Calculated properties

Compound & Case & Method & Remark & log₁₀ of the forward rate constant k$_{f}$ (s⁻¹) at 200 °C & log₁₀ of the forward rate constant k$_{f}$ (s⁻¹) at 300 °C & log₁₀ of the forward rate constant k$_{f}$ (s⁻¹) at 400 °C \\
\hline
Mo(C$_{6}$H$_{6}$)$_{2}$* → Mo(C$_{6}$H$_{6}$)* + C$_{6}$H$_{6}$* on NH/Mo(321) (NH precoverage = 10.8 nm⁻²) & 1.67 nm² surface supercell & harmonic transition-state theory on rev-vdW-DF2 & this method missed its lab check on clean surfaces' barriers; an adsorbed state may be short-lived; it may split as it lands; a lower path may have been missed; may be too fast, as any rise to the separated fragments isn't counted & 0.7 & 2.7 & 4.1 \\